First-principles data

* H_i in a-InGaZnO4 (quench rate 3 K/ps), Fermi level at the conduction band minimum, against ½H2: DD-PBE0 (remark: a learned potential made the glass; not checked against measurements; some of its traps are shallow in r2SCAN, and may ionise in a larger cell) standard deviation of the site-dependent formation energy for the charge state q = -1 0.32 eV